First-principles data

Crystal & Functional & Remark & Ti-Br distance in the transition state (breaking bond) [Å] & Al-Br distance in the transition state (forming bond) [Å] & Magnitude of the transition state's imaginary frequency (rigid slab) [cm-1] & Net Bader charge on the adsorbate in the transition state [e] & Zero-point correction to the forward barrier [eV] \\
\hline
surface reaction Al(CH3)2* + TiBr4* ⟶ Al(CH3)2Br* + TiBr3* on the Al-terminated Al3Ti(110) slab & rev-vdW-DF2 & further bonds break past the saddle & 3.61 & 2.75 & 43 & -1.58 & 0.00 \\